{"formula": "InGa₅Al₃Sb₃As₆", "sg": "P31m", "xc": "PBE+D3(BJ)", "remark": "doubtful: it includes the strain energy of another functional's geometry", "Ga₂AlSbAs₂–In₂AlSbAs₂ mixing energy (P3m1 endmembers as reference) [meV/atom]": -5.867}